PBEsol + Landauer transport predicts that the bcc-Mo Σ11[1-10](332) STGB with Ta impurities (substitutional (Mo replaced), solute loading 4.3 atoms per nm²) (remark: the same calculation in r2SCAN missed its lab check on pure metals' clean boundaries; may not be converged) has a ΔRA relative to the clean boundary of -0.035 fΩ m², a RA product of 0.850 fΩ m², an average probability of electron reflection of 51.4 % and a Landauer conductance per unit cross-sectional area of 0.6050 ×10¹⁵ S/m². PBEsol + Landauer transport predicts that C at the asymmetric 52.2° grain boundary (3 -4 0)/(2 -11 10) (Σ75) in CsCl-type RuAl (lowest arrangement found, 1.5 solute atoms per nm²) (remark: the same calculation in r2SCAN missed its lab check on pure metals' clean boundaries) has a ΔRA relative to the clean boundary of 0.178 fΩ m², a RA product of 1.46 fΩ m², an average electron reflection coefficient, incident from the (3 -4 0) grain of 66.5 %, an average electron reflection coefficient, incident from the (2 -11 10) grain of 66.6 % and a Landauer conductance per unit cross-sectional area of 0.4565 ×10¹⁵ S/m². r2SCAN + Landauer transport predicts that interstitial F at the (211) twin boundary in θ-CuAl2 (solute coverage 1.36 atoms/nm²) (remark: this method missed its lab check on pure metals' clean boundaries; may include another fault beside the boundary; may not be converged) has a ΔRA relative to the clean boundary of 0.048 fΩ m², a RA product of 0.962 fΩ m², an average probability of electron reflection of 47.8 % and a Landauer conductance per unit cross-sectional area of 0.4970 ×10¹⁵ S/m². PBEsol with spin–orbit coupling + Landauer transport gives W at the Σ11 (113)[1-10] symmetric tilt grain boundary in fcc Ir (substituting for Ir, 8.16 solute atoms per nm²) (remark: the same calculation in r2SCAN missed its lab check on pure metals' clean boundaries; may not be converged) a ΔRA relative to the clean boundary of 0.533 fΩ m², a RA product of 0.862 fΩ m², an average probability of electron reflection of 62.5 % and a Landauer conductance per unit cross-sectional area of 0.7257 ×10¹⁵ S/m². PBEsol + Landauer transport gives O at the asymmetric Σ75 52.2° GB with planes (3 -4 0)/(2 -11 10) in face-centred cubic Rh (lowest-energy solute arrangement identified, 5.54 per nm²) (remark: the same calculation in r2SCAN missed its lab check on pure metals' clean boundaries; the solute changed the boundary's structure) a ΔRA relative to the clean boundary of 0.107 fΩ m², a RA product of 0.530 fΩ m², an average electron reflection coefficient, incident from the (3 -4 0) grain of 55.3 %, an average electron reflection coefficient, incident from the (2 -11 10) grain of 54.8 % and a Landauer conductance per unit cross-sectional area of 1.039 ×10¹⁵ S/m². r2SCAN + Landauer transport predicts that Al substituting for Si at the (011) twin boundary in C54 TiSi<sub>2</sub> (0.88 nm⁻² solute, setting a < b < c) (remark: this method missed its lab check on pure metals' clean boundaries; the solute hardly binds there; the solute's site lies off the boundary plane; may not be converged) has a ΔRA relative to the clean boundary of 0.015 fΩ m², a RA product of 0.842 fΩ m², an average probability of electron reflection of 34.0 % and a Landauer conductance per unit cross-sectional area of 0.4038 ×10¹⁵ S/m². LAK + Landauer transport gives the O interstitial at the asymmetric Σ75 (3 -4 0)/(2 -11 10) GB (θ = 52.2°) in CsCl-structured NiAl (number 2 of 141 candidate sites, most stable first, ranked by a machine-learned force field, solute areal density 0.81 nm⁻²) (remark: the same calculation in r2SCAN missed its lab check on pure metals' clean boundaries; may depend on the cell's size; may not be converged) a ΔRA relative to the clean boundary of 0.101 fΩ m², a RA product of 0.879 fΩ m², an average electron reflection coefficient, incident from the (3 -4 0) grain of 47.2 %, an average electron reflection coefficient, incident from the (2 -11 10) grain of 47.8 % and a Landauer conductance per unit cross-sectional area of 0.5405 ×10¹⁵ S/m². r2SCAN + Landauer transport predicts that Al at the symmetric tilt GB in hcp Ru with boundary plane (10-12) and tilt axis [1-210] (substitutional (Ru replaced), solute loading 5.84 atoms per nm²) (remark: this method missed its lab check on pure metals' clean boundaries; may not be converged) has a ΔRA relative to the clean boundary of 0.171 fΩ m², a RA product of 0.715 fΩ m², an average probability of electron reflection of 55.5 % and a Landauer conductance per unit cross-sectional area of 0.7754 ×10¹⁵ S/m². PBEsol + Landauer transport predicts that P solute at the fcc Cu Σ3 (111)[1-10] STGB (coherent twin) (substitutional (Cu replaced), solute loading 6.02 atoms per nm²) (remark: the same calculation in r2SCAN missed its lab check on pure metals' clean boundaries; the solute hardly binds there; the solute's site lies off the boundary plane; may not be converged) has a ΔRA relative to the clean boundary of 0.271 fΩ m², a RA product of 0.297 fΩ m², an average probability of electron reflection of 24.9 % and a Landauer conductance per unit cross-sectional area of 0.8374 ×10¹⁵ S/m². r2SCAN + Landauer transport gives S substituting for Co at the Σ3 (112)[1-10] symmetric tilt grain boundary in fluorite CoSi2 (solute coverage 0.96 atoms/nm²) (remark: this method missed its lab check on pure metals' clean boundaries; may not be converged) a ΔRA relative to the clean boundary of -0.24 fΩ m², a RA product of 1.46 fΩ m², an average probability of electron reflection of 54.3 % and a Landauer conductance per unit cross-sectional area of 0.3707 ×10¹⁵ S/m². r2SCAN + Landauer transport gives C-for-Si substitution at the (011) twin boundary of MnP-structure NiSi (solute coverage 3.01 atoms/nm²) (remark: this method missed its lab check on pure metals' clean boundaries; may not be converged) a ΔRA relative to the clean boundary of 0.060 fΩ m², a RA product of 1.90 fΩ m², an average probability of electron reflection of 51.7 % and a Landauer conductance per unit cross-sectional area of 0.2720 ×10¹⁵ S/m². LAK + Landauer transport gives substitutional P on Al sites at the Σ5 (310)[001] STGB in L1₂ Al<sub>3</sub>Sc (solute coverage 0.95 atoms/nm²) (remark: the same calculation in r2SCAN missed its lab check on pure metals' clean boundaries; may not be converged) a ΔRA relative to the clean boundary of 0.23 fΩ m², a RA product of 2.04 fΩ m², an average probability of electron reflection of 54.0 % and a Landauer conductance per unit cross-sectional area of 0.2653 ×10¹⁵ S/m².